Calculated properties

We ran MACE-MPA-0 (machine-learned potential) on ordered Hf$_{0.5}$Zr$_{0.5}$O$_2$ (I4$_1$/a) (biaxially strained by -0.5% in the (001) plane) and found that its E$_{strained}$ − E$_{unstrained}$ is 0.979 meV/atom and its mean in-plane stress σ$_∥$ (positive = tensile) is -2.739 GPa.
We ran PET-MAD-S 1.6 (machine-learned potential) on WMo$_4$Si$_3$ (I4/mcm) and found that its atomic volume is 14.3 A^3/atom.
We ran DFT-PBEsol on Hg$_3$SnSe$_2$Te$_2$ (P4/mmm) and found that its enthalpy of formation is -0.13 eV per atom.
When cesium manganese tribromide (P6$_3$/mmc) (biaxially strained by +1% in the (0001) plane) is calculated with hybrid DFT (HSE06) (remark: not the ground state), the electron band mass is 1.10 m₀.